Simulation summary

| Formula | Space group | Case | Theory | Remark | Result |
|---|---|---|---|---|---|
| Al2PAs | R-3m | +2.4% biaxial strain in the (0001) plane | r²SCAN-L | - | cell volume per atom 17.6 A^3/atom |
| Pb2SeTe | Pmm2 | - | PET-MAD-S 1.6 (machine-learned potential) | - | lowest ω_opt(Γ) (< 0 if imaginary) -44.52 cm⁻¹ |
| MgLaCuGa | F-43m | - | DFT (PBEsol) | - | heat of formation -0.32 eV atom⁻¹ |
| CaLa2Zn | P4/mmm | - | r2SCAN meta-GGA | - | length of lattice vector a 3.867 Å; c 9.093 Å; crystallographic density Dx 4.681 g/cm³; mean NN distance 3.366 Å; distance from zinc to the closest atom in its first coordination shell 3.199 Å; maximum first-shell Zn–neighbour separation r_max 3.199 Å |
| NaCeS2 | R-3m | - | HSE03 | - | calculated VBM–CBM gap 2.14 eV |
| Ti2NiH2 | I4/mmm | - | HISS | doubtful: it relaxed to a cell whose proportions differ from the given one's by over 8%; without LO-TO splitting | highest phonon wavenumber at q = 0 (without LO–TO splitting) 1432 cm⁻¹ |
| Ca3SbCl3 | Pm-3m | - | r2SCAN meta-GGA | - | cell volume per atom 30.1 A^3/atom |
| CdZnAl2In2O8 | Cm | - | HSE06 hybrid DFT | - | calculated VBM–CBM gap 3.00 eV |